Calculated properties

Within DD-r2SCANH, a neutral Nb vacancy (VNb) in Sr2Nb2O7 (strontium pyroniobate) (C2/m) (cell size N_atoms = 33) is found to have a calculated maximum gap around the Fermi energy of 4.683 eV, a calculated ε(lowest unoccupied) − ε(highest occupied) of 4.683 eV, a net spin magnetization integrated over the cell of 3 μ_B and a max. atomic spin moment m_s of 0.873 μ_B. As measured, undoped Sr2Nb2O7 (phase not stated) has a band gap of 3.9 eV (indirect, with tail to 3.4 eV, photoelectrolysis quantum efficiency).